Calculated properties

When YLaRu2Sn2 (P4mm) is calculated with MACE-MPA-0 (machine-learned potential), the elastic stiffness constant C44 is 19.54 GPa, the VRH Poisson's ratio is 0.290, the polycrystalline longitudinal elastic wave velocity vl is 3.741 km s⁻¹, the polycrystalline transverse sound velocity is 2.034 km s⁻¹ and the Debye temperature from elastic constants is 232.5 K.